{"formula": "dissociation of adsorbed CH3CCH into adsorbed CH2CCH and H on Rh(100)", "xc": "rev-vdW-DF2", "remark": "this method missed its lab check", "ETS − EIS, with the adsorbed reactant as initial state [eV]": 0.55, "transition-state energy relative to the gas-phase reactant [eV]": -2.75}
{"formula": "the reaction Ru(hfac)2(CO)2* → Ru(CF3C(O)CC(CF3)O)(hfac)(CO)2* + H* on Ru(0001) precovered with 3.8 NH per nm²", "case": "1.59 nm² cell, hfac: hexafluoroacetylacetonate", "xc": "r2SCAN+rVV10//rev-vdW-DF2", "remark": "the same calculation in rev-vdW-DF2 missed its lab check on clean surfaces' barriers", "ETS − EIS, with the adsorbed reactant as initial state [eV]": 0.79, "transition-state destabilisation relative to the clean surface, both energies referenced to the gas (positive = less stable) [eV]": 0.31}
{"formula": "the reaction CH3CH2C* → CH3CHC* + H* on Ir(100)", "xc": "RPBE//rev-vdW-DF2", "ETS − EIS, with the adsorbed reactant as initial state [eV]": 0.80}
{"formula": "HCOOH* dissociation to HCOO* + H* on (CH3)3CN/Mo(321) with 3.0 (CH3)3CN species/nm²", "case": "slab cell with a surface area of 1.67 nm²", "xc": "optB88-vdW//rev-vdW-DF2", "remark": "the same calculation in rev-vdW-DF2 missed its lab check on clean surfaces' barriers; the layer rearranges into a lower form than its reference; the layer has a lower arrangement that the search missed; counts from the reactant's rearranged layer; the search may have missed a lower arrangement of the layer", "ETS − EIS, with the adsorbed reactant as initial state [eV]": 0.59}